Compound	Symmetry	Case	Theory	Remark	Result
Ru2Al3	I4/mmm	one P atom captured by the Ru monovacancy, P next to 4 Ru and 5 Al, one Al atom moved from its own site to a site of Ru, including the vacancy's formation, P taken from PH3 with release of H2, removed Ru referred to the pure element	r²SCAN	not checked against measurements	energy of solution ΔE_sol (ZPE not included) 0.89 eV; heat of solution with zero-point correction 0.71 eV
NiSi	Pnma	interstitial oxygen atom, most stable site, O next to 1 Si and 3 Ni, O taken from O2 gas	r²SCAN	not checked against measurements	energy of solution ΔE_sol (ZPE not included) 0.00 eV; heat of solution with zero-point correction 0.04 eV
an extra Li atom in amorphous Ta50C25N25	-	relaxed from the largest voids, mean over sites	r²SCAN	not checked against measurements; a learned potential made the glass; the glass settled further at some sites	incorporation energy with respect to bulk Li -0.53 eV
single interstitial Ni atom in a-Al3O3N	-	charge +1, Fermi level at mid-gap, mean over cells' lowest sites	HSE06 on r²SCAN geometries	not checked against measurements; a learned potential made the glass; the glass settled further in some cells	solution energy (atomic Ni reference) -2.46 eV
HfN	Fm-3m	osmium-on-hafnium substitution	RPBE on r²SCAN geometries	not checked against measurements	solution energy of Os relative to bulk Os and bulk Hf 5.15 eV
Nb4N3	I4/mmm	interstitial Mg	RPBE on r²SCAN geometries	not checked against measurements	heat of solution of Mg from bulk magnesium 6.63 eV
single interstitial Nb atom in a-Hf41Si11N48	-	relaxed from the largest voids, mean over sites	RPBE on r²SCAN geometries	not checked against measurements; a learned potential made the glass	incorporation energy with respect to bulk Nb 0.98 eV
TiSi2	Cmcm	interstitial iridium atom	optB86b-vdW on r²SCAN geometries	not checked against measurements	heat of solution of Ir from bulk iridium 0.82 eV
single interstitial Bi atom in a-Ru50Ta50	-	relaxed from the largest voids, mean over sites	PBEsol on r²SCAN geometries	not checked against measurements; a learned potential made the glass	incorporation energy with respect to bulk Bi 2.25 eV
Ni2Al3	P-3m1	manganese-on-aluminum substitution, the lowest of the inequivalent sites, rich limits set by the pure elements or spontaneous vacancies, ignoring other compounds	PBEsol on r²SCAN geometries	not checked against measurements	defect formation energy of dissolved Mn, Ni-rich chemical potentials, bulk Mn reference 0.60 eV; defect formation energy of dissolved Mn, Al-rich chemical potentials, bulk Mn reference 1.64 eV
ZrSi2	Cmcm	rhenium-on-zirconium substitution, rich limits set by the pure elements or spontaneous vacancies, ignoring other compounds	r²SCAN	not checked against measurements	defect formation energy of dissolved Re, Zr-rich chemical potentials, bulk Re reference 3.03 eV; defect formation energy of dissolved Re, Si-rich chemical potentials, bulk Re reference 1.45 eV
an extra Ni atom in amorphous SiO2 with one OH group to six Si	-	charge 0, mean over cells' lowest sites	r²SCAN	not checked against measurements; the glass is a bond-switching model; the glass settled further in some cells	incorporation energy with respect to bulk Ni 2.20 eV; solution energy (atomic Ni reference) -2.39 eV
MoP	P-6m2	nickel-on-molybdenum substitution	RPBE on r²SCAN geometries	not checked against measurements	solution energy of Ni relative to bulk Ni and bulk Mo 1.47 eV
single interstitial Zn atom in a-W50Si20N30	-	relaxed from the largest voids, mean over sites	PBEsol on r²SCAN geometries	not checked against measurements; a learned potential made the glass; the glass settled further at some sites	incorporation energy with respect to bulk Zn 0.54 eV
non-crystalline ZrSiO4	-	one H2O molecule, at one cell's lowest site, centred 2.28 Å from the nearest atom of the undisturbed glass, closest contact H to O 1.59 Å	rev-vdW-DF2 on r²SCAN+rVV10 geometries	not checked against measurements; a learned potential made the glass; bonds of the glass change; for the intact gas, which may also react with the glass	insertion energy (from the gas phase, negative when bound) -0.88 eV
interstitial Sn atom in a-SiO2 with an OH:Si ratio of 1:6	-	charge +1, Fermi level at mid-gap, mean over cells' lowest sites	HSE06 on r²SCAN geometries	not checked against measurements; the glass is a bond-switching model	solution energy (atomic Sn reference) -1.45 eV
TiSi	Pnma	Au on Si's site, rich limits set by the pure elements or spontaneous vacancies, ignoring other compounds	RPBE on r²SCAN geometries	not checked against measurements	defect formation energy of dissolved Au, Ti-rich chemical potentials, bulk Au reference -0.05 eV; defect formation energy of dissolved Au, Si-rich chemical potentials, bulk Au reference 1.43 eV
single interstitial Sc atom in a-Si2N2O	-	charge +2, Fermi level at mid-gap, mean over cells' lowest sites	DD-PBE0 on r²SCAN geometries	not checked against measurements; a learned potential made the glass; charge or spin leaves the guest in some cells; the guest binds to a flaw of the glass in some cells; the glass settled further in some cells	solution energy (atomic Sc reference) -3.81 eV
HfC	Fm-3m	indium-on-carbon substitution	RPBE on r²SCAN geometries	not checked against measurements	defect formation energy of dissolved In, carbon chemical potential from diamond, In from its bulk 6.60 eV
an extra Ag atom in amorphous HfSiO4	-	charge -1, Fermi level at mid-gap, mean over cells' lowest sites	PBEsol on r²SCAN geometries	not checked against measurements; a learned potential made the glass	incorporation energy with respect to bulk Ag 2.94 eV; solution energy (atomic Ag reference) -0.15 eV
TiC	Fm-3m	P trapped at a vacancy of Ti, P next to 4 C, host C displaced off the lattice sites, including the vacancy's formation, P taken from PH3 with release of H2, removed Ti referred to the pure element	r²SCAN+rVV10 on rescaled r²SCAN geometries	not checked against measurements	energy of solution ΔE_sol (ZPE not included) 5.07 eV; solution energy including r2SCAN zero-point energy 4.92 eV
Mo3Si	Pm-3n	interstitial osmium atom	optB86b-vdW on r²SCAN geometries	not checked against measurements; a lower, disordered structure isn't counted; it pushes an atom of Si off its site	heat of solution of Os from bulk osmium 6.68 eV
Ti5Si3	P63/mcm	germanium-on-titanium substitution, the lowest of the inequivalent sites	optB86b-vdW on r²SCAN geometries	not checked against measurements	solution energy of Ge relative to bulk Ge and bulk Ti 2.07 eV
Os	P63/mmc	interstitial F, most stable site, F next to 4 Os, F taken from HF with release of H2	r²SCAN	not checked against measurements	energy of solution ΔE_sol (ZPE not included) 7.75 eV; heat of solution with zero-point correction 7.74 eV